Calculated properties

| Compound | Symmetry | Method | Result |
|---|---|---|---|
| C32H30Cl4N4O4 | P-1 | r2SCAN + spin-orbit coupling | spin splitting ΔE_VB 0.00 meV; spin-splitting coefficient α_VB 0.00 eV Å; spin splitting Δ_CB 0.00 meV; spin-splitting coefficient α for conduction electrons 0.00 eV Å |
| IrEu2H6 | Fm-3m, #225 | DFT (r2SCAN) | shortest Ir–H bond length 1.71 angstrom; shortest Eu–H bond length 2.66 angstrom |
| ScSeO4 | Pc, #7 | DFT (r2SCAN) | effective mass of electrons 2.60 m₀ |
| Al9Cu2Sr3 | Immm, #71 | DFT (r2SCAN) | modulus of rigidity 43.2 GPa; modulus of elasticity 104 GPa; Poisson coefficient 0.21; crystal density 3.61 g/cm³; bulk modulus 58.2 GPa; Ranganathan–Ostoja-Starzewski anisotropy index 0.44 |
| H3OF | Pnma, #62 | hybrid DFT (HSE06) | calculated minimum vertical gap between the valence and conduction bands 9.19 eV; calculated electronic band gap E_g with SOC included 9.19 eV |
| PaFeSr2O6 | Fm-3m, #225 | r2SCAN+U | shortest Fe–O bond length 2.01 angstrom; shortest Pa–O bond length 2.15 angstrom; shortest Sr–O bond length 2.94 angstrom |
| MgFeO(BO3) | Pnma | r2SCAN+U | single-crystal elastic constant C44 52.9 GPa; single-crystal elastic constant C55 102 GPa; single-crystal elastic constant C66 48.9 GPa |
| WV3Zr2 | R-3m, #166 | DFT (r2SCAN) | volume 17 Å³ per atom |
| PaPb3Li2S6 | C2/m, #12 | DFT (r2SCAN) | width of the fully spin-polarized energy window below the VBM 1.34 eV; width of the fully spin-polarized energy window above the CBM 0.13 eV |
| AgPd3Ba2Sb4 | P-4m2, #115 | r2SCAN+rVV10 | position of the reflectivity dip 500 nm; R_min at the reflectivity dip 24 % |
| Al2Ba3Se6 | C2/c, #15 | r2SCAN+rVV10 | effective mass of holes at 3° to the c-axis 0.65 m₀; effective hole mass parallel to b 2.3 m₀; hole mass 3° off the bc-plane normal 3.6 m₀ |
| BHSe | C2/m, #12 | r2SCAN+rVV10 | VB1–VB2 splitting 0.02 eV |
| BiC3N3H6S6 | P-1, #2 | r2SCAN + spin-orbit coupling | spin splitting ΔE_VB 0.00 meV; spin-splitting coefficient α_VB 0.00 eV Å; spin splitting Δ_CB 0.00 meV; spin-splitting coefficient α for conduction electrons 0.00 eV Å |
| InAu14Cu | Amm2, #38 | DFT (r2SCAN) | Fermi-level DOS including spin-orbit effects 0.32 per eV per atom |
| TlRbS2 | I4/mcm, #140 | hybrid DFT (HSE06) | calculated bandgap energy 2.4 eV |
| full-Heusler AlFeCo2 | - | DFT (r2SCAN) | CIELAB lightness L* 86; CIELAB a* -10; b* 9; C*_ab 14 |